Computed values

| crystal | space group | system | method | selenium vacancy energy E<sub>vac</sub> with the random-phase approximation (RPA) correction [eV] |
|---|---|---|---|---|
| SnCaSe<sub>2</sub> | P4/mmm | neutral Se vacancy (V<sub>Se</sub>) | r²SCAN with the RPA's correction | 3.18 |